Calculated properties

optB88-vdW//rev-vdW-DF2 run on dissociation of adsorbed cyclo[C(CH2CH3)(O)CHCHCHCH] into adsorbed EtCp and adsorbed O on the Ru(10-15) surface (remark: not checked against measurements) finished: ΔrE for separately adsorbed species = -1.36 eV
RPBE//rev-vdW-DF2 run on CH3C(O)CHC(CH2)O* + O* -> CH2C(O)CHC(CH2)O* + OH* on Mo (321) (remark: not checked against measurements) finished: ΔrE for separately adsorbed species = 0.47 eV